First-principles data

At the r²SCAN level, Re₄Os₂Ir (P6₃/mmc, No. 194) shows a volume of 14.4 Å³/atom.
At the HSE06 level, LaAlTeO6 (P312) (temperature: 300) shows a lattice thermal conductivity along c at 300 K by the Boltzmann equation in HSE06 of 7.39 W/(m K).
According to r²SCAN, AlSiS3 (C2/m) has a volume of 20.1 Å³/atom.
According to r²SCAN, CoNi₄Zn₂Si₈ (I4̄m2, No. 119) has a volume of 13.1 Å³/atom.
According to r²SCAN+rVV10, Bi₂SeS₂(100) surface (Pnma, No. 62) has an ionization energy of 5.62 eV.
At the HSE06 level, GeS₂F₁₂ (Pnnm, No. 58) shows a calculated least direct gap of 7.01 eV.
At the DD-RSH-CAM with spin-orbit coupling level, Li₃TaTe₄ (P4̄3m, No. 215) shows a calculated excess of the least direct gap over the band gap by DD-RSH-CAM of 0.34 eV.
According to r²SCAN, Na₅LiAl₂F₁₂ (R3, No. 146) (remark: without LO-TO splitting) has a highest zone-center phonon frequency of 681 cm-1.
According to r²SCAN+DMFT at 600 K with no U on the anions, paramagnetic, from the conductivity under 0.5 eV, Sc₂TiN₃ (I4/mmm, No. 139) (double counting: following, bands: r2scan, kelvin: 600, wavelength: 633) has a plasma energy of the conductivity under 0.5 eV by DMFT of 4.80 eV.
At the GW (G0W0 from HSE06) level, Sn₉W₄Se₄S₁₉ (P3, No. 143) (start: HSE06) shows a calculated band gap of 1.04 eV.
At the r²SCAN+D4 level, ZrO(SeO3) (P21/m) shows a formation energy of -2.25 eV/atom.
According to r²SCAN, MgBeSiO₄ (R3, No. 146) has a volume of 10.4 Å³/atom.
At the r²SCAN level, AgSbO3 (Fd-3m) shows a shear modulus of 75 GPa and a Young's modulus of 192 GPa.
At the r²SCAN, with independent particles level, Pb2BiCu3O7 (Pmmm) (gap: HSE06) shows a thickness for an optical density of 3 at 193 nm of 67 nm, a film's refractive index n at 193 nm of 1.91 and a film's extinction coefficient k at 193 nm of 1.58.
At the GGA-PBEsol level, the (116) surface of CaCo2Si2 (I4/mmm) (no spin) shows a surface energy of 1.79 J/m2.
According to r²SCAN, Bi₂O₃ (Pbca, No. 61) has an electronic permittivity by r2SCAN of 5.47.
At the HSE06+D3 level, PbSb₃OSe₄F (C2/m, No. 12) shows a formation energy of -0.77 eV/atom.
According to r²SCAN+rVV10, Ca3SiO4Br2 (P-1) has a formation energy of -3.05 eV/atom.
At the r²SCAN+rVV10 level, Na₉RhSi₆O₁₈ (R3, No. 146) shows a density of 3.28 g/cm³, an energy above competing phases of 124 meV/atom and a cohesive energy of 5.24 eV/atom.
According to at 0 K, r²SCAN, Na₄GaAlTa₂O₁₀ (Cc, No. 9) has a largest clamped Pockels coefficient r of 36.11 pm/V, a largest clamped n³r over the permittivity along the field of 7.65 pm/V and a clamped n³r in the best direction of 246.5 pm/V.
According to HSE06, zinc-blende CdSe (F-43m) has a calculated band gap of 1.48 eV. Measurements on CdSe (F-43m) find a band gap of 1.7 eV (sphalerite, 300 K, direct).
According to r²SCAN, Ba2ReO5 (Pnma) has a formation energy of -2.58 eV/atom.
At the r²SCAN level, Hf₂WC₃ (R3̄m, No. 166) shows a density of 13.72 g/cm³, an energy above competing phases of 113 meV/atom, a cohesive energy of 7.93 eV/atom and a states at Fermi level of 0.12 per eV per atom.
At the r²SCAN level, Na₆ZnO₄ (P6₃mc, No. 186) shows a shear modulus of 30.5 GPa and a Young's modulus of 78.5 GPa.